We ran r²SCAN on interstitial Na in alpha-quartz SiO2 (N↑ − N↓ equivalent to 0 μB at q = +1 and 1 μB at q = 0) (remark: one charge is never the lowest (negative U); one vibration describes it poorly; such values missed their lab check) and found that its Huang-Rhys parameter for charge state +1, from the relaxed geometry of charge state 0 is 120, its effective phonon frequency ħΩ for charge state +1 in the +1/0 configuration coordinate diagram is 25 meV, its effective phonon frequency ħΩ for charge state 0 in the +1/0 configuration coordinate diagram is 27 meV and its full width at half maximum of the emission band at 0 K for hole capture at charge 0 is 0.71 eV.
When a pair made of interstitial H and interstitial H in monoclinic HfO2 (space group P2_1/c) (N↑ − N↓ equivalent to 0 μB at q = 0 and 1 μB at q = -1) is calculated with HSE06 (remark: one charge is never the lowest (negative U); one vibration describes it poorly; such values missed their lab check), the Huang-Rhys parameter for charge state 0, from the relaxed geometry of charge state -1 is 17, the effective phonon frequency ħΩ for charge state 0 in the 0/-1 configuration coordinate diagram is 90 meV and the effective phonon frequency ħΩ for charge state -1 in the 0/-1 configuration coordinate diagram is 70 meV.